DFT results

- conversion of surface-bound cyclo[CCH2CH2CHCHCH2CH2CH] to cyclo[CCCH2CH2CHCHCH2CH2] by O adatoms, with OH* as co-product, on Ir(100): harmonic transition-state theory on r²SCAN+rVV10//rev-vdW-DF2 (remark: the same calculation in rev-vdW-DF2 missed its lab check on barriers) log10 of the forward rate constant in s⁻¹ (200 °C, per site at unit coverages) 9.1, log10 of the forward rate constant in s⁻¹ (300 °C, per site at unit coverages) 9.8, log10 of the forward rate constant in s⁻¹ (400 °C, per site at unit coverages) 10.3, log10 of the backward rate constant in s⁻¹ (300 °C, per site at unit coverages) 2.2
- dissociation of adsorbed N2H4 into 2 adsorbed NH2 on Rh(100): harmonic transition-state theory on r²SCAN+rVV10//rev-vdW-DF2 (remark: the same calculation in rev-vdW-DF2 missed its lab check on barriers) log10 of the forward rate constant in s⁻¹ (200 °C) 8.8, log10 of the forward rate constant in s⁻¹ (300 °C) 9.7, log10 of the forward rate constant in s⁻¹ (400 °C) 10.3, log10 of the backward rate constant in s⁻¹ (300 °C, per site at unit coverages) -8.5, log10 of the reaction probability per collision from the gas (300 °C) 0.0
- the reaction (CH3)3CNH2* + O* → (CH3)3CNH* + OH* on Mo(110) precovered with 10.7 O per nm², 1.12 nm² cell: harmonic transition-state theory on RPBE//rev-vdW-DF2 (remark: the layer has a lower arrangement that the search missed; the layer rearranges into a higher form than its reference, and a lower one may exist; may be too fast, as any rise to the separated fragments isn't counted) log10 of the forward rate constant in s⁻¹ (200 °C, per site at unit coverages) -0.8, log10 of the forward rate constant in s⁻¹ (300 °C, per site at unit coverages) 1.5, log10 of the forward rate constant in s⁻¹ (400 °C, per site at unit coverages) 3.2
- H abstraction from the dmbd ligand, Ru(dmbd)(CO)3* → Ru(CH3C(CH2)C(CH2)CH2)(CO)3* + H*, on NH-covered Ru(10-15) (5.9 nm⁻²), 1.69 nm² cell, dmbd: 2,3-dimethylbutadiene: harmonic transition-state theory on RPBE//rev-vdW-DF2 (remark: the layer rearranges into a higher form than its reference, and a lower one may exist; an adsorbed state may be short-lived; the barrier may be far too high, as the path may not begin at the reactant's lowest pose; the search may have missed a lower arrangement of the layer; may be too fast, as any rise to the separated fragments isn't counted; further bonds break past the saddle) log10 of the forward rate constant in s⁻¹ (200 °C) 8.5, log10 of the forward rate constant in s⁻¹ (300 °C) 9.2, log10 of the forward rate constant in s⁻¹ (400 °C) 9.7